First-principles data

HSE06 on r2SCAN geometries run on indium gallium oxide (amorphous, 2 In per 1 Ga), In atom (neighbours O at 2.10, 2.15, 2.19, 2.23, 2.25 and 2.27 Å; nearest metal Ga at 2.99 Å; 4.2 Å from the defect) at an O vacancy (charge +1; the missing O was bonded to 4 In; nearest metals In at 2.1 Å, In at 2.1 Å, In at 2.4 Å, In at 2.4 Å and Ga at 3.8 Å) (remark: not checked against measurements; a learned potential made the glass; it may ionize in a larger cell; this method's Ga and In couplings were 30 to 70% too small in two measured radicals; the isotropic part lacks core polarization) finished: isotropic ¹¹⁵In hyperfine coupling = 89.0 MHz, principal ¹¹⁵In hyperfine value (smallest in size) = 86.0 MHz, principal ¹¹⁵In hyperfine value (middle in size) = 87.0 MHz, principal ¹¹⁵In hyperfine value (largest in size) = 95.0 MHz
rev-vdW-DF2 run on elementary step H2* → 2 H* on TiN(100) with mixed N/Ti termination (remark: not checked against measurements) finished: reaction energy (each species adsorbed separately) = 0.61 eV
PBEsol ΔSCF on r2SCAN+rVV10 geometries run on Si(100)-(2×1):H,OH with one of each on every dimer and all OH along the same edge of the row, O atom (in CH2O2; bonded to C, and to Si of the surface) of reacted HCOOH (inserted into a surface Si-Si bond), areal coverage of 0.85 per square nanometer (remark: not checked against measurements; other products may be lower) finished: core-level O 1s binding-energy shift (relative to O bonded to C in gaseous HCOOH) = -2.65 eV
ωB97M-V/C-PCM//B3LYP-D4 run on Si–N bond-breaking reaction between H3PO4 and Si(NH2)2F-NHSiH3 (silicon nitride in the cluster approximation) under aqueous conditions, no further explicit waters, etchant at 1 mol/L, associative path (remark: this method missed its lab check; the change with temperature is unreliable; probably overstates the barrier, as another protonated group would leave first; ωB97M-V's Si-N barriers are far below those from measured etch rates) finished: log10 of the Eyring rate per bond in s⁻¹ (80 °C, 1 mol/L of etchant) = 6.0, log10 of the Eyring rate per bond in s⁻¹ (160 °C, 1 mol/L of etchant) = 7.5
transition-state theory on optB88-vdW//r2SCAN+rVV10 run on bare C54-TiSi2(001), reaction SiMe3(NMe2) → C5H14NSi* + H* (by C-H scission; SiMe3(NMe2) = (dimethylamino)trimethylsilane), 1.57 nm² cell, gas at 10 Pa (remark: r2SCAN+rVV10 missed its lab check on sticking probabilities; includes a rearrangement of the surface; the slab has a lower form) finished: Arrhenius activation energy of the reaction from the adsorbed state (250 °C) = 0.84 eV, log10 of the rate constant of the reaction from the adsorbed state in s⁻¹ (250 °C) = 4.4
PBEsol run on single Mo adatom on a single pseudomorphic layer of Cu on Rh(111) (remark: the same calculation in r2SCAN+rVV10 missed its lab check on metal adatoms; the adatom is metastable, as it's lower once it enters or rearranges the surface; it's partly embedded in the top layer; the added element's arrangement is assumed) finished: adsorption energy from the free atom (negative if bound) = -4.322 eV
scalar-relativistic r2SCAN run on Br–Sr pair (neutral atoms, isolated), lowest state found, E(AB) − E(A) − E(B) (remark: not checked against measurements) finished: interaction energy (1.3 Å apart) = 58.67 eV, interaction energy (1.4 Å apart) = 40.90 eV, interaction energy (1.5 Å apart) = 28.19 eV, interaction energy (1.6 Å apart) = 18.76 eV, interaction energy (1.8 Å apart) = 7.064 eV, interaction energy (2 Å apart) = 0.946 eV
ωB97M-V//r2SCAN+rVV10 run on a-HfO2 (6.7 OH/nm²), reaction O-[C6H11]* + HfCp(NMe2)3 → O-Hf(C5H5)(NMe2)2* + [C6H11]NMe2 (HfCp(NMe2)3 = (cyclopentadienyl)tris(dimethylamido)hafnium) at a full inhibitor layer of 3-hexyne (bound by hexyne + H* → C6H11*; 2.5 per nm²), cell footprint 1.19 nm² (remark: not checked against measurements; one patch of a glass that a learned potential made; the separated products may be too high) finished: reaction energy (from the separated reactants to the separated products) = -0.38 eV
r2SCAN-D4/SMD//B3LYP-D4 with no outer waters run on aqueous conversion of [WO3(H3SiO4)]⁻ (tetrahedral, singlet, ligand bound by 1 O, protonated at O ×3) to [WO2(H3SiO4)(OH)2]⁻ (square pyramidal, singlet, ligand bound by 1 O, protonated at O ×3), balanced by liquid water; ligand, in any protonation state: silicate (remark: not checked against measurements) finished: standard Gibbs energy change at 25 °C = 7.2 kJ/mol
RPBE on rescaled r2SCAN geometries run on Mo3Al in Pm-3n, free-standing 0.43 nm thick (100) film, 3 atomic layers, both faces Al/Mo-terminated, 300 K, current along the more conductive in-plane <100> axis (remark: not checked against measurements; functionals differ widely on its moments) finished: ballistic conductance per width = 4.98 G₀/nm, ballistic conductance per cross-sectional area = 0.884 ×10¹⁵ S/m², ratio to the bulk's ballistic conductance per area = 1.57, ratio to the bulk's conductivity (at the same constant relaxation time) = 1.30
r2SCAN with HSE06 band edges run on tetragonal perovskite TiBaO3, P_O center, Wyckoff 1b site, 2-fold coordinated by Ti, mean neighbour distance 2.05 Å (remark: the perfect host is probably unstable at 0 K; an unsure finite-size correction; the host's gap is unsure; this method missed its lab check) finished: transition level above valence band (+5/+3) = 2.39 eV, transition level below conduction band (+5/+3) = 0.92 eV
r²SCAN run on amorphous InGaZnO4 of low density (4.75 g/cm³), O atom (bonded to 1 In, 1 Ga and 1 Zn; 2.75 Å from the defect) at interstitial H (charge -1; as a hydroxyl; nearest metals Zn at 2.6 Å, In at 2.7 Å, Ga at 2.7 Å, Zn at 2.8 Å and Ga at 2.9 Å) (remark: not checked against measurements; a learned potential made the glass; metals trap two of the electrons, and in HSE06 such forms are almost never as stable as charge +1; includes a lasting rearrangement of the glass; without the cell's charged background, about 0.2 eV higher per unit of positive charge; with the core hole its sign may differ) finished: initial-state O 1s binding-energy shift (relative to its element's mean in the defect-free film) = -0.35 eV, initial-state O 1s binding-energy shift (relative to the same atom without the defect) = -0.26 eV